Simulation summary

HSE gives C₁₂H₁₂N₂O₂S₂ (P2₁/c) a computed least direct gap of 3.83 eV and a computed band gap with spin-orbit coupling of 3.83 eV. r²SCAN gives La3Ni7Zn2 (R-3m) a mean Bader basin volume (La) of 20.0 Å³, a mean Bader basin volume (Ni) of 14.6 Å³ and a mean Bader basin volume (Zn) of 13.3 Å³. r²SCAN predicts that Sr3TeO6 (R-3) has a formation energy of -2.5 eV per atom. r²SCAN gives Al₅PtLa (P4/mmm) a colour CIELAB (L*) of 77, a colour CIELAB (a*) of 0.00, a colour CIELAB (b*) of -2 and a colour CIELAB (C*) of 2.